DFT results

Within DD-r²SCAN, a vacancy of Sc in cubic Sc2O3 (Ia-3) (on the Sc site with 6 O neighbours at a mean 2.12 Å, net spin 1 μB at charge 0 and 0 μB at charge -1) (remark: one charge is never the lowest (negative U); from an extrapolated curve; such barriers missed their lab check, and real ones can be far lower) is found to have a classical capture barrier from the configuration-coordinate curves (hole capture at charge -1) of 0.17 eV.
Within HSE06, a W–H defect pair (W(Hf)–H(i)) in m-HfO2 (M_tot = 1 μ_B at q = 0, M_tot = 2 μ_B at q = -1) (remark: such barriers missed their lab check, and real ones can be far lower) is found to have a classical capture barrier from the configuration-coordinate curves (electron capture at charge 0) of 0.01 eV and a Marcus capture barrier (electron capture at charge 0) of 0.02 eV.
Ta substituting for Hf (Ta(Hf)) in HfZrO4 (#7) (M_tot = 0 μ_B at q = -3, M_tot = 1 μ_B at q = -4) was studied in HSE06 (remark: such barriers missed their lab check, and real ones can be far lower), where its classical capture barrier from the configuration-coordinate curves (electron capture at charge -3) equals 0.19 eV.
Within HISS, a F–H defect pair (F(O)–H(i)) in α-quartz SiO2 (#154) (M_tot = 1 μ_B at q = +1, M_tot = 0 μ_B at q = 0) (remark: one charge is never the lowest (negative U); one vibration describes it poorly; such barriers missed their lab check, and real ones can be far lower) is found to have a classical capture barrier from the configuration-coordinate curves (electron capture at charge +1) of 2.37 eV.
A S–Sn defect pair (S(N)–Sn(Ga)) in GaN (total spin moment of 0 μB in the +2 charge state and 1 μB in the +1 charge state, with a metastable structure in the +2 charge state) was studied in HSE06 (remark: the pair isn't bound at some charges; such barriers missed their lab check, and real ones can be far lower), where its classical capture barrier from the configuration-coordinate curves (hole capture at charge +1) equals 1.78 eV.
Within HISS, F substituting for O (F(O)) in corundum (Al2O3) (M_tot = 1 μ_B at q = 0, M_tot = 0 μ_B at q = -1) (remark: one charge is never the lowest (negative U); it has rearranged away from the named sites; one vibration describes it poorly; such barriers missed their lab check, and real ones can be far lower) is found to have a classical capture barrier from the configuration-coordinate curves (electron capture at charge 0) of 0.12 eV and a Marcus capture barrier (electron capture at charge 0) of 0.08 eV.
Within HSE06, vanadium substituting for La in hexagonal La2O3 (#164) (M_tot = 1 μ_B at q = +3, M_tot = 0 μ_B at q = +2) (remark: the host also self-traps holes; such barriers missed their lab check, and real ones can be far lower) is found to have a classical capture barrier from the configuration-coordinate curves (hole capture at charge +2) of 0.08 eV.
Within HISS, Cu substituting for Ti (Cu(Ti)) in antiferrodistortive SrTiO3 (M_tot = 0 μ_B at q = +1, M_tot = 1 μ_B at q = 0) (remark: a lower electronic state was found; depends on the cell's size; may include a distortion of the host itself; such barriers missed their lab check, and real ones can be far lower) is found to have a classical capture barrier from the configuration-coordinate curves (electron capture at charge +1) of 0.51 eV, a Marcus capture barrier (electron capture at charge +1) of 0.57 eV, a classical capture barrier from the configuration-coordinate curves (hole capture at charge 0) of 0.06 eV and a Marcus capture barrier (hole capture at charge 0) of 0.07 eV.
A Mg–vacancy defect pair (Mg(Ga)–Va(Ga)) in β-Ga2O3 (#12) (4-fold O-coordinated Ga site (mean distance 1.84 Å) and 4-fold O-coordinated Ga site (mean distance 1.84 Å), total magnetic moment 1 μB for q = +1 and 2 μB for q = 0, metastable configuration for q = 0) was studied in HISS (remark: the same atoms are lower as another defect; one charge is never the lowest (negative U); the pair isn't bound at some charges; the carrier changes its orbital on the way; one vibration describes it poorly; from an extrapolated curve; such barriers missed their lab check, and real ones can be far lower), where its classical capture barrier from the configuration-coordinate curves (electron capture at charge +1) equals 0.18 eV and its Marcus capture barrier (electron capture at charge +1) equals 0.02 eV.
Al substituting for Ti (Al(Ti)) in anatase TiO2 (#141) (M_tot = 2 μ_B at q = +1, M_tot = 1 μ_B at q = 0) was studied in r2SCAN (remark: the same atoms are lower as another defect; one charge would lose its carrier to a band; the host also self-traps holes; from an extrapolated curve; such barriers missed their lab check, and real ones can be far lower), where its classical capture barrier from the configuration-coordinate curves (hole capture at charge 0) equals 0.19 eV and its Marcus capture barrier (hole capture at charge 0) equals 0.20 eV.
Within HISS, Bi on Si's site next to Sb on Si's site in diamond cubic Si (Fd-3m) (net spin 1 μB at charge +1 and 0 μB at charge 0) (remark: it has rearranged away from the named sites; the pair isn't bound at some charges; one vibration describes it poorly; from an extrapolated curve; such barriers missed their lab check, and real ones can be far lower) is found to have a classical capture barrier from the configuration-coordinate curves (electron capture at charge +1) of 0.00 eV, a Marcus capture barrier (electron capture at charge +1) of 0.01 eV and a Marcus capture barrier (hole capture at charge 0) of 0.37 eV.
Within HSE06, Pd substituting for Zr (Pd(Zr)) in m-ZrO2 (M_tot = 1 μ_B at q = -3, M_tot = 0 μ_B at q = -4) (remark: it has rearranged away from the named sites; a lower electronic state was found; the carrier changes its orbital on the way; one vibration describes it poorly; such barriers missed their lab check, and real ones can be far lower) is found to have a classical capture barrier from the configuration-coordinate curves (electron capture at charge -3) of 0.71 eV and a Marcus capture barrier (electron capture at charge -3) of 0.16 eV.